DFT results

DFT (r2SCAN) gives Na₆Au₂Ga in R-3m, no. 166 a 5d-projected local density of states at the Fermi level per eV per gold atom of 0.073, a 4s-projected local density of states at the Fermi level per eV per gallium atom of 0.042 and a 4p-projected local density of states at the Fermi level per eV per gallium atom of 1.83.
DFT (r2SCAN) gives Ta₄NiRh in I422, no. 97 a 5d-projected local density of states at the Fermi level per eV per tantalum atom of 0.82, a 3d-projected local density of states at the Fermi level per eV per nickel atom of 0.34 and a 4d-projected local density of states at the Fermi level per eV per rhodium atom of 0.24.
DFT (r2SCAN) predicts that Mg3InGa in P21/m has a 5s-projected local density of states at the Fermi level per eV per indium atom of 0.10, a 5p-projected local density of states at the Fermi level per eV per indium atom of 0.36, a 4s-projected local density of states at the Fermi level per eV per gallium atom of 0.096 and a 4p-projected local density of states at the Fermi level per eV per gallium atom of 0.41.
DFT (r2SCAN) gives CaY₂Zn₄Si₄ in Immm, no. 71 a 3d-projected local density of states at the Fermi level per eV per calcium atom of 0.29, a 4d-projected local density of states at the Fermi level per eV per yttrium atom of 0.81, a 3d-projected local density of states at the Fermi level per eV per zinc atom of 0.015 and a 3p-projected local density of states at the Fermi level per eV per silicon atom of 0.21.